Relaxed structures from a DFT study of Al at the Σ7 (321)[-111] symmetric tilt grain boundary in fcc Ir

They can include metastable forms and reference structures, such as a clean host or a free molecule. Learned potentials proposed many of the starting structures, and made any amorphous part.

A periodic cell (AlIr143), relaxed in r2SCAN with the first 24 atoms held:
144
Lattice="8.8796 -4.1531 0 2.2199 8.3061 0 0 0 25.2326" pbc="T T T"
Ir 6.044 -2.515 0.535
Ir 3.824 1.638 0.535
Ir 1.605 5.791 0.535
Ir 3.997 -0.877 0.887
Ir 1.778 3.276 0.887
Ir 8.437 3.276 0.887
Ir 1.645 0.376 1.403
Ir 8.305 0.376 1.403
Ir 6.084 4.529 1.403
Ir 8.294 -2.226 1.959
Ir 6.074 1.927 1.959
Ir 3.854 6.08 1.959
Ir 4.964 -2.226 23.273
Ir 2.744 1.927 23.273
Ir 9.404 1.927 23.273
Ir 4.974 0.376 23.83
Ir 2.755 4.529 23.83
Ir 9.414 4.529 23.83
Ir 7.328 -0.877 24.346
Ir 5.107 3.276 24.346
Ir 2.888 7.429 24.346
Ir 0.495 1.638 24.697
Ir 7.154 1.638 24.697
Ir 4.934 5.791 24.697
Ir 6.107 -0.741 2.471
Ir 3.89 3.413 2.472
Ir 10.548 3.414 2.473
Ir 3.878 0.731 2.977
Ir 1.657 4.888 2.975
Ir 8.315 4.884 2.976
Ir 1.659 2.223 3.479
Ir 8.317 2.219 3.477
Ir 6.096 6.37 3.475
Ir 1.669 -0.443 4.003
Ir 8.328 -0.443 3.996
Ir 6.106 3.711 3.998
Ir 8.325 -3.114 4.497
Ir 6.105 1.033 4.504
Ir 3.881 5.193 4.509
Ir 6.115 -1.642 5.048
Ir 3.901 2.516 5.047
Ir 10.55 2.516 5.048
Ir 1.669 3.984 5.546
Ir 3.892 -0.163 5.556
Ir 8.331 3.993 5.552
Ir 1.658 1.328 6.035
Ir 8.322 1.33 6.035
Ir 6.099 5.478 6.041
Ir 8.34 -1.328 6.587
Ir 6.103 2.816 6.573
Ir 3.892 6.981 6.592
Ir 6.111 0.158 7.069
Ir 3.882 4.315 7.067
Ir 10.545 4.31 7.079
Ir 6.11 -2.522 7.581
Ir 3.886 1.641 7.574
Ir 1.665 5.794 7.586
Ir 3.89 -1.041 8.119
Ir 1.67 3.111 8.112
Ir 8.328 3.112 8.129
Ir 1.658 0.436 8.625
Ir 8.332 0.468 8.623
Ir 6.117 4.587 8.616
Ir 6.121 1.936 9.146
Ir 3.887 6.094 9.145
Ir 8.336 -2.225 9.155
Ir 3.899 3.421 9.634
Al 10.568 3.428 9.604
Ir 6.122 -0.728 9.651
Ir 3.892 0.745 10.136
Ir 1.663 4.911 10.143
Ir 8.32 4.903 10.129
Ir 1.695 2.218 10.659
Ir 8.365 2.224 10.66
Ir 6.133 6.382 10.668
Ir 1.725 -0.356 11.22
Ir 8.348 -0.376 11.213
Ir 6.137 3.775 11.204
Ir 8.229 -3.306 11.705
Ir 3.782 5.035 11.712
Ir 5.974 0.849 11.76
Ir 6.18 -1.657 12.085
Ir 3.95 2.519 12.076
Ir 10.645 2.512 12.057
Ir 9.495 -1.639 13.141
Ir 7.275 2.512 13.142
Ir 5.053 6.664 13.159
Ir 2.666 0.883 13.51
Ir 9.32 0.887 13.498
Ir 7.096 5.024 13.497
Ir 5.012 -0.385 14.019
Ir 2.787 3.775 14.014
Ir 9.456 3.768 13.999
Ir 7.241 -1.93 14.573
Ir 5.02 2.222 14.566
Ir 2.798 6.383 14.575
Ir 0.548 0.743 15.08
Ir 7.209 0.739 15.086
Ir 4.985 4.888 15.087
Ir 2.781 -0.735 15.591
Ir 9.437 -0.733 15.584
Ir 7.22 3.417 15.586
Ir 5.002 -2.222 16.086
Ir 2.78 1.937 16.088
Ir 9.44 1.934 16.087
Ir 4.99 0.441 16.612
Ir 2.768 4.596 16.61
Ir 9.428 4.594 16.607
Ir 7.214 -1.039 17.12
Ir 4.995 3.112 17.117
Ir 2.774 7.267 17.118
Ir 0.547 1.636 17.654
Ir 7.206 1.636 17.656
Ir 4.987 5.788 17.657
Ir 2.768 0.158 18.165
Ir 9.427 0.159 18.163
Ir 7.209 4.309 18.163
Ir 5.001 -1.331 18.648
Ir 2.782 2.824 18.648
Ir 9.441 2.824 18.649
Ir 7.205 -2.827 19.194
Ir 4.984 1.325 19.195
Ir 2.764 5.48 19.195
Ir 0.557 -0.16 19.68
Ir 7.217 -0.161 19.681
Ir 4.997 3.991 19.68
Ir 9.439 -1.639 20.186
Ir 7.219 2.514 20.187
Ir 4.999 6.667 20.188
Ir 2.771 1.037 20.726
Ir 9.431 1.036 20.726
Ir 7.211 5.189 20.725
Ir 4.996 -0.445 21.233
Ir 2.777 3.709 21.233
Ir 9.436 3.708 21.233
Ir 7.204 -1.937 21.757
Ir 4.985 2.217 21.759
Ir 2.765 6.37 21.758
Ir 0.545 0.733 22.256
Ir 7.206 0.732 22.256
Ir 4.986 4.885 22.255
Ir 2.777 -0.742 22.758
Ir 9.437 -0.742 22.758
Ir 7.217 3.411 22.759

A slab (AlIr143), relaxed in r2SCAN with the first 24 atoms held:
144
Lattice="8.8796 -4.1531 0 2.2199 8.3061 0 0 0 37.08" pbc="T T F"
Ir 4.966 -2.221 16.586
Ir 2.746 1.932 16.586
Ir 9.406 1.932 16.586
Ir 4.966 0.387 17.135
Ir 2.747 4.539 17.135
Ir 9.406 4.539 17.135
Ir 7.329 -0.869 17.655
Ir 5.109 3.284 17.655
Ir 2.889 7.437 17.655
Ir 0.492 1.646 18.005
Ir 7.152 1.646 18.005
Ir 4.932 5.799 18.005
Ir 6.042 -2.507 19.076
Ir 3.822 1.646 19.076
Ir 1.602 5.799 19.076
Ir 3.999 -0.869 19.426
Ir 1.779 3.284 19.426
Ir 8.438 3.284 19.426
Ir 1.636 0.387 19.946
Ir 8.297 0.386 19.946
Ir 6.076 4.539 19.946
Ir 8.296 -2.221 20.495
Ir 6.076 1.932 20.495
Ir 3.856 6.085 20.495
Ir 9.526 -1.605 6.497
Ir 7.306 2.548 6.497
Ir 5.086 6.701 6.497
Ir 2.789 1.036 6.934
Ir 9.449 1.036 6.934
Ir 7.229 5.189 6.934
Ir 4.989 -0.463 7.405
Ir 2.77 3.69 7.405
Ir 9.429 3.69 7.405
Ir 7.229 -1.944 7.845
Ir 5.009 2.21 7.845
Ir 2.789 6.363 7.845
Ir 0.527 0.702 8.302
Ir 7.187 0.702 8.302
Ir 4.967 4.855 8.302
Ir 2.757 -0.736 8.906
Ir 9.417 -0.736 8.906
Ir 7.197 3.417 8.906
Ir 5.003 -2.207 9.434
Ir 2.783 1.946 9.434
Ir 9.443 1.946 9.434
Ir 5.009 0.461 9.933
Ir 2.789 4.614 9.933
Ir 9.449 4.614 9.933
Ir 7.226 -1.017 10.425
Ir 5.006 3.137 10.425
Ir 2.786 7.29 10.425
Ir 0.546 1.647 10.957
Ir 7.206 1.647 10.957
Ir 4.986 5.8 10.956
Ir 2.766 0.162 11.447
Ir 9.426 0.162 11.447
Ir 7.206 4.315 11.447
Ir 4.996 -1.328 11.952
Ir 2.776 2.825 11.952
Ir 9.436 2.825 11.952
Ir 7.205 -2.828 12.494
Ir 4.985 1.325 12.494
Ir 2.765 5.478 12.494
Ir 0.56 -0.158 12.985
Ir 7.22 -0.158 12.984
Ir 5 3.995 12.984
Ir 9.44 -1.636 13.5
Ir 7.22 2.517 13.5
Ir 5 6.67 13.5
Ir 2.777 1.043 14.032
Ir 9.437 1.043 14.032
Ir 7.217 5.196 14.032
Ir 4.998 -0.442 14.543
Ir 2.778 3.711 14.543
Ir 9.438 3.711 14.543
Ir 7.205 -1.934 15.062
Ir 4.985 2.219 15.062
Ir 2.765 6.372 15.062
Ir 0.547 0.732 15.56
Ir 7.207 0.732 15.559
Ir 4.987 4.885 15.56
Ir 2.777 -0.742 16.06
Ir 9.437 -0.742 16.06
Ir 7.217 3.411 16.06
Ir 6.106 -0.742 21.024
Ir 3.886 3.412 21.02
Ir 10.547 3.412 21.02
Ir 3.877 0.733 21.522
Ir 1.657 4.887 21.521
Ir 8.317 4.887 21.52
Ir 1.655 2.219 22.017
Ir 8.314 2.22 22.019
Ir 6.093 6.374 22.019
Ir 1.67 -0.439 22.54
Ir 8.328 -0.44 22.538
Ir 6.108 3.713 22.536
Ir 6.108 1.045 23.049
Ir 8.324 -3.112 23.056
Ir 3.885 5.197 23.05
Ir 6.107 -1.635 23.582
Ir 3.889 2.52 23.576
Ir 10.547 2.515 23.581
Ir 3.888 -0.158 24.098
Ir 1.669 3.998 24.093
Ir 8.322 3.995 24.093
Ir 1.662 1.333 24.596
Ir 8.318 1.327 24.591
Ir 6.092 5.478 24.589
Ir 8.324 -1.324 25.131
Ir 6.104 2.83 25.124
Ir 3.885 6.98 25.129
Ir 6.098 0.158 25.627
Ir 3.873 4.317 25.637
Ir 10.536 4.328 25.593
Ir 6.097 -2.513 26.128
Ir 3.886 1.65 26.121
Ir 1.657 5.804 26.129
Ir 3.896 -1.021 26.659
Ir 1.674 3.12 26.65
Ir 8.336 3.138 26.665
Ir 8.344 0.472 27.147
Ir 1.675 0.458 27.151
Ir 6.122 4.612 27.156
Ir 6.097 1.938 27.633
Ir 8.336 -2.221 27.653
Ir 3.879 6.106 27.66
Ir 6.099 -0.731 28.165
Ir 3.858 3.419 28.179
Ir 10.53 3.424 28.169
Ir 3.876 0.718 28.755
Ir 1.654 4.873 28.757
Ir 8.305 4.854 28.776
Ir 8.335 2.202 29.244
Ir 1.679 2.193 29.253
Ir 6.116 6.374 29.26
Ir 1.683 -0.472 29.673
Ir 8.329 -0.441 29.669
Ir 6.109 3.682 29.68
Ir 8.338 -3.083 30.146
Ir 6.112 1.032 30.148
Ir 3.937 5.175 30.134
Al 10.652 2.551 30.549
Ir 6.199 -1.594 30.578
Ir 3.975 2.543 30.589

A slab (AlIr143), relaxed in r2SCAN with the first 24 atoms held:
144
Lattice="8.8796 -4.1531 0 2.2199 8.3061 0 0 0 37.08" pbc="T T F"
Ir 4.966 -2.221 16.586
Ir 2.746 1.932 16.586
Ir 9.406 1.932 16.586
Ir 4.966 0.387 17.135
Ir 2.747 4.539 17.135
Ir 9.406 4.539 17.135
Ir 7.329 -0.869 17.655
Ir 5.109 3.284 17.655
Ir 2.889 7.437 17.655
Ir 0.492 1.646 18.005
Ir 7.152 1.646 18.005
Ir 4.932 5.799 18.005
Ir 6.042 -2.507 19.076
Ir 3.822 1.646 19.076
Ir 1.602 5.799 19.076
Ir 3.999 -0.869 19.426
Ir 1.779 3.284 19.426
Ir 8.438 3.284 19.426
Ir 1.636 0.387 19.946
Ir 8.297 0.386 19.946
Ir 6.076 4.539 19.946
Ir 8.296 -2.221 20.495
Ir 6.076 1.932 20.495
Ir 3.856 6.085 20.495
Ir 9.526 -1.605 6.496
Ir 7.306 2.548 6.496
Ir 5.086 6.701 6.496
Ir 2.789 1.036 6.933
Ir 9.449 1.036 6.933
Ir 7.229 5.189 6.933
Ir 4.989 -0.463 7.405
Ir 2.769 3.69 7.405
Ir 9.429 3.69 7.405
Ir 7.229 -1.944 7.844
Ir 5.009 2.209 7.844
Ir 2.789 6.363 7.844
Ir 0.527 0.702 8.302
Ir 7.187 0.702 8.302
Ir 4.967 4.855 8.302
Ir 2.757 -0.736 8.905
Ir 9.417 -0.736 8.905
Ir 7.197 3.417 8.905
Ir 5.003 -2.207 9.434
Ir 2.783 1.946 9.434
Ir 9.443 1.946 9.434
Ir 5.009 0.461 9.933
Ir 2.789 4.614 9.933
Ir 9.449 4.614 9.933
Ir 7.226 -1.017 10.425
Ir 5.006 3.136 10.425
Ir 2.786 7.29 10.425
Ir 0.546 1.647 10.956
Ir 7.206 1.647 10.956
Ir 4.986 5.8 10.956
Ir 2.767 0.162 11.446
Ir 9.426 0.162 11.446
Ir 7.206 4.315 11.446
Ir 4.996 -1.328 11.952
Ir 2.776 2.825 11.952
Ir 9.436 2.825 11.952
Ir 7.205 -2.829 12.493
Ir 4.985 1.324 12.494
Ir 2.765 5.478 12.494
Ir 0.56 -0.159 12.984
Ir 7.22 -0.159 12.985
Ir 5 3.995 12.984
Ir 9.44 -1.636 13.5
Ir 7.22 2.517 13.499
Ir 5 6.67 13.499
Ir 2.777 1.043 14.032
Ir 9.437 1.043 14.032
Ir 7.217 5.196 14.031
Ir 4.998 -0.442 14.543
Ir 2.779 3.711 14.542
Ir 9.438 3.711 14.542
Ir 7.205 -1.934 15.062
Ir 4.985 2.219 15.062
Ir 2.765 6.372 15.062
Ir 0.547 0.732 15.559
Ir 7.207 0.732 15.56
Ir 4.987 4.885 15.559
Ir 2.777 -0.742 16.059
Ir 9.437 -0.742 16.059
Ir 7.217 3.411 16.059
Ir 6.108 -0.742 21.023
Ir 3.885 3.413 21.023
Ir 10.547 3.412 21.024
Ir 3.878 0.734 21.52
Ir 1.657 4.888 21.524
Ir 8.316 4.886 21.521
Ir 1.655 2.222 22.019
Ir 8.315 2.216 22.022
Ir 6.095 6.374 22.016
Ir 1.669 -0.44 22.538
Ir 8.329 -0.44 22.542
Ir 6.105 3.711 22.538
Ir 8.327 -3.107 23.047
Ir 6.102 1.042 23.047
Ir 3.885 5.197 23.049
Ir 6.113 -1.635 23.585
Ir 3.888 2.516 23.581
Ir 10.553 2.525 23.59
Ir 3.891 -0.158 24.092
Ir 1.671 3.998 24.102
Ir 8.328 3.999 24.096
Ir 1.654 1.327 24.588
Ir 8.316 1.335 24.573
Ir 6.098 5.475 24.583
Ir 8.331 -1.324 25.134
Ir 6.109 2.823 25.126
Ir 3.896 6.978 25.129
Ir 6.101 0.167 25.63
Ir 3.881 4.311 25.635
Ir 10.537 4.298 25.622
Ir 6.108 -2.502 26.125
Ir 3.879 1.643 26.127
Ir 1.663 5.8 26.134
Ir 3.881 -1.026 26.642
Ir 1.672 3.14 26.665
Ir 8.34 3.13 26.653
Ir 6.129 4.611 27.147
Ir 8.33 0.443 27.173
Ir 1.676 0.461 27.15
Ir 8.337 -2.195 27.649
Ir 6.132 1.941 27.655
Ir 3.904 6.105 27.652
Ir 6.068 -0.747 28.149
Ir 3.878 3.419 28.171
Ir 10.517 3.427 28.177
Ir 3.86 0.689 28.782
Ir 1.648 4.851 28.777
Ir 8.31 4.894 28.811
Ir 1.695 2.211 29.216
Ir 8.329 2.199 29.244
Ir 6.119 6.365 29.22
Ir 1.659 -0.445 29.672
Al 8.464 -0.417 29.749
Ir 6.124 3.71 29.668
Ir 8.322 -3.127 30.164
Ir 6.083 1.024 30.182
Ir 3.89 5.173 30.165
Ir 6.371 -1.474 30.564
Ir 10.667 2.544 30.573
Ir 4.023 2.556 30.575

A slab (AlIr143), relaxed in r2SCAN with the first 24 atoms held:
144
Lattice="8.8796 -4.1531 0 2.2199 8.3061 0 0 0 37.08" pbc="T T F"
Ir 4.966 -2.221 16.586
Ir 2.746 1.932 16.586
Ir 9.406 1.932 16.586
Ir 4.966 0.387 17.135
Ir 2.747 4.539 17.135
Ir 9.406 4.539 17.135
Ir 7.329 -0.869 17.655
Ir 5.109 3.284 17.655
Ir 2.889 7.437 17.655
Ir 0.492 1.646 18.005
Ir 7.152 1.646 18.005
Ir 4.932 5.799 18.005
Ir 6.042 -2.507 19.076
Ir 3.822 1.646 19.076
Ir 1.602 5.799 19.076
Ir 3.999 -0.869 19.426
Ir 1.779 3.284 19.426
Ir 8.438 3.284 19.426
Ir 1.636 0.387 19.946
Ir 8.297 0.386 19.946
Ir 6.076 4.539 19.946
Ir 8.296 -2.221 20.495
Ir 6.076 1.932 20.495
Ir 3.856 6.085 20.495
Ir 9.525 -1.605 6.496
Ir 7.305 2.548 6.496
Ir 5.085 6.701 6.496
Ir 2.788 1.035 6.933
Ir 9.448 1.036 6.933
Ir 7.228 5.189 6.933
Ir 4.989 -0.463 7.405
Ir 2.769 3.69 7.405
Ir 9.428 3.69 7.405
Ir 7.228 -1.944 7.844
Ir 5.008 2.209 7.844
Ir 2.788 6.363 7.844
Ir 0.526 0.702 8.301
Ir 7.186 0.702 8.302
Ir 4.966 4.855 8.301
Ir 2.757 -0.736 8.906
Ir 9.416 -0.736 8.906
Ir 7.197 3.417 8.905
Ir 5.002 -2.207 9.434
Ir 2.782 1.946 9.434
Ir 9.442 1.946 9.434
Ir 5.008 0.461 9.933
Ir 2.788 4.614 9.933
Ir 9.448 4.614 9.933
Ir 7.225 -1.017 10.425
Ir 5.005 3.136 10.425
Ir 2.786 7.29 10.425
Ir 0.545 1.647 10.956
Ir 7.205 1.647 10.956
Ir 4.985 5.8 10.956
Ir 2.766 0.162 11.446
Ir 9.425 0.162 11.446
Ir 7.205 4.315 11.446
Ir 4.995 -1.328 11.952
Ir 2.775 2.825 11.952
Ir 9.435 2.825 11.952
Ir 7.204 -2.829 12.494
Ir 4.984 1.324 12.493
Ir 2.764 5.477 12.494
Ir 0.559 -0.159 12.984
Ir 7.219 -0.159 12.985
Ir 4.999 3.994 12.984
Ir 9.439 -1.636 13.499
Ir 7.219 2.517 13.5
Ir 4.999 6.67 13.499
Ir 2.776 1.043 14.031
Ir 9.436 1.043 14.031
Ir 7.217 5.196 14.032
Ir 4.998 -0.442 14.543
Ir 2.778 3.711 14.542
Ir 9.438 3.711 14.542
Ir 7.205 -1.934 15.061
Ir 4.985 2.219 15.061
Ir 2.765 6.372 15.061
Ir 0.547 0.732 15.559
Ir 7.207 0.732 15.56
Ir 4.986 4.885 15.56
Ir 2.776 -0.742 16.059
Ir 9.436 -0.743 16.059
Ir 7.217 3.411 16.06
Ir 6.105 -0.743 21.022
Ir 3.887 3.41 21.021
Ir 10.546 3.416 21.015
Ir 3.878 0.731 21.521
Ir 1.662 4.893 21.527
Ir 8.32 4.887 21.524
Ir 1.654 2.22 22.02
Ir 8.314 2.222 22.012
Ir 6.095 6.373 22.015
Ir 1.666 -0.439 22.538
Ir 8.335 -0.434 22.522
Ir 6.111 3.709 22.533
Ir 6.108 1.04 23.05
Ir 3.893 5.195 23.048
Ir 8.324 -3.108 23.053
Ir 6.109 -1.642 23.59
Ir 3.889 2.513 23.584
Ir 10.55 2.509 23.573
Ir 3.894 -0.161 24.099
Ir 1.67 3.988 24.102
Ir 8.333 3.998 24.094
Ir 1.648 1.324 24.593
Ir 8.318 1.325 24.585
Ir 6.081 5.469 24.58
Ir 8.33 -1.326 25.129
Ir 6.111 2.825 25.126
Ir 3.886 6.982 25.129
Ir 6.109 0.156 25.636
Ir 3.885 4.32 25.628
Ir 10.541 4.317 25.632
Ir 6.106 -2.511 26.146
Ir 3.876 1.643 26.127
Ir 1.658 5.796 26.12
Ir 3.908 -1.023 26.65
Ir 8.345 3.155 26.645
Ir 1.665 3.129 26.662
Ir 1.674 0.467 27.143
Ir 8.345 0.472 27.148
Ir 6.118 4.615 27.146
Al 8.324 -2.21 27.642
Ir 6.116 1.945 27.648
Ir 3.898 6.097 27.638
Ir 6.102 -0.74 28.172
Ir 3.869 3.411 28.164
Ir 10.528 3.423 28.169
Ir 3.844 0.702 28.778
Ir 1.638 4.841 28.776
Ir 8.285 4.858 28.785
Ir 8.338 2.213 29.225
Ir 6.113 6.366 29.226
Ir 1.676 2.215 29.253
Ir 8.339 -0.499 29.645
Ir 1.644 -0.461 29.664
Ir 6.109 3.687 29.677
Ir 8.346 -3.099 30.073
Ir 6.114 1.027 30.145
Ir 3.902 5.185 30.138
Ir 6.2 -1.585 30.574
Ir 4.008 2.55 30.57
Ir 10.628 2.525 30.572

A slab (AlIr143), relaxed in r2SCAN with the first 24 atoms held:
144
Lattice="8.8796 -4.1531 0 2.2199 8.3061 0 0 0 37.08" pbc="T T F"
Ir 4.966 -2.221 16.586
Ir 2.746 1.932 16.586
Ir 9.406 1.932 16.586
Ir 4.966 0.387 17.135
Ir 2.747 4.539 17.135
Ir 9.406 4.539 17.135
Ir 7.329 -0.869 17.655
Ir 5.109 3.284 17.655
Ir 2.889 7.437 17.655
Ir 0.492 1.646 18.005
Ir 7.152 1.646 18.005
Ir 4.932 5.799 18.005
Ir 6.042 -2.507 19.076
Ir 3.822 1.646 19.076
Ir 1.602 5.799 19.076
Ir 3.999 -0.869 19.426
Ir 1.779 3.284 19.426
Ir 8.438 3.284 19.426
Ir 1.636 0.387 19.946
Ir 8.297 0.386 19.946
Ir 6.076 4.539 19.946
Ir 8.296 -2.221 20.495
Ir 6.076 1.932 20.495
Ir 3.856 6.085 20.495
Ir 9.525 -1.605 6.496
Ir 7.305 2.548 6.496
Ir 5.085 6.701 6.496
Ir 2.788 1.036 6.933
Ir 9.448 1.036 6.933
Ir 7.228 5.189 6.933
Ir 4.989 -0.463 7.405
Ir 2.769 3.69 7.405
Ir 9.428 3.69 7.404
Ir 7.228 -1.943 7.844
Ir 5.008 2.21 7.844
Ir 2.788 6.363 7.844
Ir 0.526 0.702 8.301
Ir 7.186 0.702 8.301
Ir 4.966 4.855 8.301
Ir 2.757 -0.736 8.905
Ir 9.416 -0.736 8.905
Ir 7.196 3.417 8.905
Ir 5.002 -2.207 9.434
Ir 2.782 1.946 9.433
Ir 9.442 1.946 9.434
Ir 5.008 0.461 9.933
Ir 2.789 4.614 9.933
Ir 9.448 4.614 9.933
Ir 7.226 -1.016 10.425
Ir 5.006 3.137 10.425
Ir 2.786 7.29 10.425
Ir 0.545 1.647 10.956
Ir 7.205 1.647 10.956
Ir 4.985 5.8 10.956
Ir 2.766 0.162 11.446
Ir 9.426 0.162 11.446
Ir 7.206 4.315 11.446
Ir 4.996 -1.328 11.952
Ir 2.776 2.825 11.952
Ir 9.435 2.825 11.952
Ir 7.204 -2.829 12.493
Ir 4.984 1.324 12.493
Ir 2.764 5.478 12.494
Ir 0.559 -0.159 12.985
Ir 7.219 -0.158 12.984
Ir 4.999 3.995 12.984
Ir 9.439 -1.636 13.5
Ir 7.219 2.517 13.499
Ir 5 6.67 13.5
Ir 2.777 1.043 14.031
Ir 9.436 1.043 14.032
Ir 7.216 5.196 14.031
Ir 4.998 -0.442 14.543
Ir 2.778 3.711 14.543
Ir 9.438 3.711 14.543
Ir 7.205 -1.934 15.062
Ir 4.985 2.22 15.062
Ir 2.765 6.372 15.062
Ir 0.547 0.732 15.56
Ir 7.207 0.732 15.559
Ir 4.987 4.885 15.559
Ir 2.777 -0.742 16.059
Ir 9.437 -0.742 16.06
Ir 7.217 3.411 16.059
Ir 6.108 -0.74 21.021
Ir 3.887 3.412 21.019
Ir 10.546 3.413 21.019
Ir 3.874 0.733 21.521
Ir 1.656 4.885 21.521
Ir 8.315 4.886 21.52
Ir 1.654 2.221 22.019
Ir 8.314 2.221 22.02
Ir 6.094 6.375 22.02
Ir 1.664 -0.444 22.542
Ir 8.329 -0.44 22.538
Ir 6.106 3.714 22.538
Ir 8.321 -3.109 23.048
Ir 6.104 1.044 23.047
Ir 3.885 5.197 23.05
Ir 6.107 -1.634 23.581
Ir 3.892 2.521 23.581
Ir 10.544 2.516 23.58
Ir 3.891 -0.151 24.104
Ir 1.673 3.996 24.099
Ir 8.328 3.997 24.098
Ir 1.652 1.328 24.581
Ir 8.313 1.327 24.583
Ir 6.092 5.482 24.589
Ir 8.327 -1.331 25.124
Ir 6.102 2.828 25.128
Ir 3.885 6.986 25.108
Ir 6.105 0.163 25.636
Ir 3.88 4.316 25.639
Ir 10.537 4.312 25.635
Ir 6.094 -2.508 26.125
Ir 3.875 1.636 26.119
Ir 1.658 5.801 26.127
Ir 3.891 -1.02 26.664
Ir 1.682 3.145 26.655
Ir 8.336 3.136 26.657
Ir 1.682 0.463 27.138
Ir 8.32 0.458 27.137
Ir 6.112 4.616 27.163
Ir 8.337 -2.205 27.639
Ir 6.105 1.946 27.642
Ir 3.897 6.087 27.675
Ir 6.095 -0.731 28.171
Ir 3.862 3.435 28.192
Ir 10.535 3.407 28.192
Ir 1.623 4.87 28.737
Ir 3.856 0.698 28.781
Ir 8.3 4.856 28.79
Ir 1.685 2.224 29.23
Ir 8.333 2.206 29.23
Ir 6.122 6.346 29.224
Ir 8.314 -0.464 29.681
Ir 1.637 -0.407 29.667
Ir 6.119 3.678 29.671
Ir 8.339 -3.099 30.141
Ir 6.128 1.033 30.143
Al 3.904 5.218 30.215
Ir 6.183 -1.603 30.592
Ir 3.988 2.535 30.595
Ir 1.8 6.675 30.597
